Computed values

When Pt5Ni4 [C2/m] is calculated with DFT-PBEsol, the frequency of the lowest Γ-point optical mode (negative values denote imaginary frequencies) is 71.00 cm^-1.

We ran PET-OMat-S (machine-learned potential) on Pd3Au3Ag [P6_3/m, No. 176] and found that its frequency of the lowest Γ-point optical mode (negative values denote imaginary frequencies) is 55.25 cm^-1.

We ran DFT-PBEsol on InGa4AsSb4 [Cm, No. 8] and found that its frequency of the lowest Γ-point optical mode (negative values denote imaginary frequencies) is 37.71 cm^-1.

When YSc2Sb3 [I4/mmm, No. 139] is calculated with SevenNet-0 (machine-learned potential), the frequency of the lowest Γ-point optical mode (negative values denote imaginary frequencies) is 36.42 cm^-1.

We ran MACE-MPA-0 (machine-learned potential) on MgHg2Te3 [Cmc2_1, No. 36] and found that its frequency of the lowest Γ-point optical mode (negative values denote imaginary frequencies) is 23.50 cm^-1.

We ran EAM (force field) on Au3Ag5 [I-4m2, No. 119] and found that its frequency of the lowest Γ-point optical mode (negative values denote imaginary frequencies) is 66.91 cm^-1.

When Mn2FeCo [R3m] is calculated with DFT-PBEsol, the frequency of the lowest Γ-point optical mode (negative values denote imaginary frequencies) is 122.7 cm^-1.

We ran DFT (LDA) on BiTeSe4 [P2/m] and found that its frequency of the lowest Γ-point optical mode (negative values denote imaginary frequencies) is 47.65 cm^-1.

When LaY4Al5 [P4/mmm, No. 123] is calculated with DFT-PBEsol, the frequency of the lowest Γ-point optical mode (negative values denote imaginary frequencies) is 64.57 cm^-1.

When BaIr2In5 [Immm, No. 71] is calculated with PET-MAD-S 1.6 (machine-learned potential), the frequency of the lowest Γ-point optical mode (negative values denote imaginary frequencies) is 36.12 cm^-1.

We ran DFT-PBEsol on Cd3Zn2SeTe4 [Imm2, No. 44] and found that its frequency of the lowest Γ-point optical mode (negative values denote imaginary frequencies) is 29.92 cm^-1.

We ran MACE-MPA-0+D3(BJ) (machine-learned potential) on Ag2CdSiS3Se [Cm, No. 8] and found that its frequency of the lowest Γ-point optical mode (negative values denote imaginary frequencies) is 25.69 cm^-1.

We ran SevenNet-l3i5 (machine-learned potential) on In2AsBi [I-42d, No. 122] and found that its frequency of the lowest Γ-point optical mode (negative values denote imaginary frequencies) is 27.99 cm^-1.

We ran DFT-PBEsol on TiRu2Ni3Al4 [P4mm] and found that its frequency of the lowest Γ-point optical mode (negative values denote imaginary frequencies) is 86.67 cm^-1.

We ran PET-OMAD-S (machine-learned potential) on In3Al2As4Sb [Imm2, No. 44] and found that its frequency of the lowest Γ-point optical mode (negative values denote imaginary frequencies) is 40.25 cm^-1.

We ran PET-OMat-S (machine-learned potential) on V2TiO5 [Cmcm, No. 63] and found that its frequency of the lowest Γ-point optical mode (negative values denote imaginary frequencies) is 124.9 cm^-1.